{"formula": "ordered Sr₂BO₃Br₀.₅Cl₀.₅", "sg": "P3m1, No. 156", "case": "same cell size and shape as Ba₄B₂O₆BrCl", "xc": "DD-r²SCANH", "calculated band gap [eV]": 6.50}